First-principles data

Nb2N (Pnnm) by HSE → density of electronic states g(E) within roughly 0.2 eV on either side of the Fermi level 0.387 states/eV per atom
K₂AsF₅ (I4mm, No. 107) by r²SCAN → V/N 16.9 A^3/atom